{"formula": "Pt2Pd2Fe3Co3", "sg": "Pmn21", "case": "2 + 2 superlattice", "xc": "PBEsol", "average distance d_avg from Fe to the 11 nearest atoms [Å]": 2.568}